First-principles data

Crystal, System, Theory, Remark, Total electron-impact ionization cross section at 12 eV [Å²], Total electron-impact ionization cross section at 15 eV [Å²], Total electron-impact ionization cross section at 20 eV [Å²], Total electron-impact ionization cross section at 30 eV [Å²], Total electron-impact ionization cross section at 50 eV [Å²], Total electron-impact ionization cross section at 70 eV [Å²]
gaseous MeSO3H, name: methanesulfonic acid, binary-encounter-Bethe (BEB) theory on Hartree-Fock orbitals with an ωB97M-V threshold, not checked against measurements, 0.0157, 0.331, 1.66, 4.58, 7.61, 8.71
gaseous CoOBr, name: bromooxocobalt, binary-encounter-Bethe (BEB) theory on Hartree-Fock orbitals with an ωB97M-V threshold, not checked against measurements; its ionization threshold is unsure; Hartree-Fock's electronic state may differ from DFT's, 0.311, 1.39, 3.20, 5.54, 7.46, 7.89